First-principles data

When HfTi2V2N5 in R3m is calculated with SevenNet-l3i5 (machine-learned potential) (remark: without LO-TO splitting), the highest Γ-point phonon frequency is 598 1/cm.
We ran DFT (PBEsol) on TaMnPd6 in P-6m2, #187 and found that its heat of formation is -0.37 eV/atom.